Computed values

Q: What does PBEsol+DMFT give for PtPd3Mn4 (I4/mmm) (-1.2% [100] uniaxial strain)?
A: The calculated Eg is 0.00 eV.

Task: estimate the M08-SO result for YCsO2 (P6_3/mmc).
Answer: calculated Eg 4.90 eV

Q: What does DFT (LDA) give for InMnVH6 (P312)?
A: The calculated Eg is 0.00 eV.

Q: What does DD-RSH-CAM give for ordered LaI0.5Br2.5 (Cm)?
A: The calculated Eg is 4.45 eV.

Q: What does revPBE0 give for Cs2H2SSe (Pm) (fixed Rb2H2SSe cell)?
A: The calculated Eg is 4.94 eV.

Task: estimate the r2SCAN-L result for Au3Ag2 (C2/m) (at 2 GPa).
Answer: calculated Eg 0.00 eV

Q: What does vdW-DF3-opt1 give for CsRbY2Se4 (P-6m2)?
A: The calculated Eg is 1.80 eV.

Q: What does GW (G0W0 from PBEsol) give for SiBr4 (I-42m)?
A: The calculated Eg is 7.01 eV.

Task: estimate the GW (G0W0 from r2SCAN) result for magnesium oxide (R-3m).
Answer: calculated Eg 6.77 eV
When MgO (phase not stated) is measured, the band gap is 7.8 eV (bulk value, approximate).

Q: What does CAM-B3LYP give for ordered Cd0.2Hg0.4Zn0.4Se (I-4m2) ((001) in-plane biaxial strain of -2%)?
A: The calculated Eg is 3.22 eV.

Task: estimate the GW (G0W0 from HSE06) result for Mg6GeO8 (Fm-3m).
Answer: calculated Eg 7.51 eV

Q: What does PBEsol+DMFT give for Ta5V (Cmmm)?
A: The calculated Eg is 0.00 eV.